First-principles data

At the HSE06 level, InAlPSb [R3m, rhombohedral] shows a theoretical E_g (direct) of 0.347 eV.
According to rSCAN, Ga3AlAsSb3 [Pmm2, orthorhombic] has an effective mass of electrons of 0.13 m₀.
At the r²SCAN level, HfSiC2 [P63mc, hexagonal] shows a ρ_calc of 7.303 g/cm³, a mean distance to the closest neighbouring atom of 1.947 Å, a cell length a of 3.359 Å, a c-axis length of 10.73 Å and an average distance from the Hf site to its 4 nearest neighbors of 2.117 Å.
At the r2SCAN+rVV10 level, Pb3Ge2S2Se3 [R3m, rhombohedral] shows an E_f of -0.47 eV atom⁻¹.
According to r²SCAN, CaAcGaO4 [I4mm, tetragonal] has a min. optical phonon freq. at Γ (imag. as negative) of 95.34 cm^-1, an average ε_∞ of 4.052, a long-wavelength refractive index n_∞ averaged over polarisation directions of 2.013 and a signed birefringence (n_ε − n_ω) of 0.010.
At the rVV10 level, CdSn3O4 [Amm2, orthorhombic] (+2% biaxial strain in the (001) plane) (remark: doubtful: so small a gap may close between the k-points) shows a theoretical band gap E_g of 0.09 eV.
According to PBEsol, D022 Mn3Ge (remark: not the ground state) has a density of electronic states g(E) within roughly 0.2 eV on either side of the Fermi level of 0.760 states/eV per atom, an average Fermi velocity of 2.592 10⁵ m/s, a spin polarization near the Fermi level of -8.76 % and a maximum site-projected spin moment of 1.769 Bohr magnetons. In experiments on it, the ordered moment is 3.3 μB (D0_22, for Mn, 298 K, composition Mn3.4Ge, site I, alternative solution).
At the r²SCAN level, Rb2NaZrOF5 [I4mm, tetragonal] shows an E_f of -3.38 eV atom⁻¹.
According to r²SCAN, ZnV4GaC2 [P-6m2, hexagonal] (on the lattice of MgV4GaC2) has a room-temperature resistivity of 52.8 μΩ cm.
According to HSE06, Ti2VAu [P42/mmc] (remark: without LO-TO splitting) has a highest Γ-point phonon frequency of 373 cm^-1.
According to MACE-MPA-0 (machine-learned potential), Sr2SeH2 [P-3m1, trigonal] has an average volume per atom of 22.8 Å³ per atom.
According to PET-OMAD-S (machine-learned potential), TiRhSn [P63/mmc, hexagonal] has a B_0 of 159 GPa.
According to vdW-DF3-opt1, Cs2CaCd2S4 [C2/m, monoclinic] (-2.4% uniaxial strain along [100]) has a theoretical band gap E_g of 1.82 eV.
At the r²SCAN level, NbRh5 [Cmmm] (+1.2% biaxial strain in the (001) plane) shows a longest Nb bond length in the first coordination shell of 2.735 Å and a strain along the (001) plane normal of -1.113 %.
At the vdW-DF-cx level, cupric oxide [P42/mmc, tetragonal] (+3% biaxial strain in the (100) plane) shows a min. optical phonon freq. at Γ (imag. as negative) of 152.4 cm^-1.
At the LDA level, PbFCl-type lanthanum fluoride selenide [P4/nmm, tetragonal] shows an average volume per atom of 19.4 Å³ per atom.